Calculated properties

undercoordinated Si atom with three O neighbours near the interface in model 2 of SiO₂ on Si(001), 2.6 Å into the amorphous SiO2 from interface 1, total charge 0, reaction: Si• + HF → Si-F + H | HISS (remark: one path at one site in one model; the released atom ends up bonded, not free; may include a change elsewhere in the stack; the reactants have a lower arrangement; not checked against measurements) | IS energy referenced to the separated reactants, neutral dangling bond and gas-phase HF: 0.45 eV
interstitial F in a non-crystalline In-Ga-Zn mixed oxide (In:Ga:Zn = 2:1:2 by moles of metal), fluoride site in the -1 state, F–cation distances 1.95 Å (Zn) and 2.09 Å (In), EF at the CB edge, ref. ½F₂ | HSE06 hybrid DFT (remark: a learned potential made the glass; not checked against measurements; one site in one model) | energy required to form the defect in charge state -1: -2.46 eV